DFT results

At the r2SCAN level, trigonal GaAl₂N₂P (P3m1) shows a lattice constant a of 3.355 Å and a lattice constant c of 16.64 Å.
At the PET-OMat-S+D3(BJ) (machine-learned potential) level, Al4Se5S (Cm) shows a volume of 22 Å³/atom.
At the r2SCAN level, triclinic Y₄Pt₄GaSn₅ (P1) shows a density of 9.782 g/cm³, a mean distance to the nearest neighbour of 2.782 Å, a lattice constant a of 5.727 Å, a lattice constant b of 7.504 Å, a lattice constant c of 8.344 Å and a mean distance from Ga to its 6 nearest neighbours of 2.826 Å.
According to r²SCAN+SOC, a (10-10)-oriented hexagonal HfNiGa surface (P-62m) (11.8 Å thick film) has a density of states within about 0.2 eV of the Fermi level of 0.525 states/eV per atom.